[r²SCAN+rVV10] tin(II) hydroxychloride (Sn(OH)Cl) in P1̄, No. 2: theoretical density = 4.04 g/cm3, E_compound − E_competing phases = 22 meV per atom, cohesive energy per atom = 3.71 eV/atom
[r²SCAN+rVV10] BiScTe3 in R3m: bulk elastic modulus = 31 GPa
[an optimally tuned hybrid (PBE-based)] potassium tin telluride (K₂SnTe₂) in Cmc2₁, No. 36: optimally tuned αSR = 36.6 %, spread of the WF selected for tuning = 3.03 Å²
[r²SCAN+rVV10] Mo₃Te₃Br in R3̄, No. 148: theoretical density = 6.88 g/cm3, E_compound − E_competing phases = 7 meV per atom, cohesive energy per atom = 4.24 eV/atom, DOS at the Fermi level = 0.50 per eV per atom